First-principles data

Q: What does HSE06 hybrid DFT give for Mo3 Nb2 Te10 (C2/m)?
A: The calculated energy gap is 0.00 eV.

Q: What does r2SCAN meta-GGA give for a (221)-oriented surface of Si2 Tc1 Ti2 (P4/mbm)?
A: The vacuum work function is 4.37 eV.

Task: estimate the r2SCAN meta-GGA result for a (11-1)-oriented surface of Nb2 O6 Sc1 (P21/c).
Answer: E_surf 0.73 J m⁻²

Task: estimate the HSEsol result for B8 Ba24 H1 O24 Sb7 (Cm).
Answer: ΔEf -2.42 eV per atom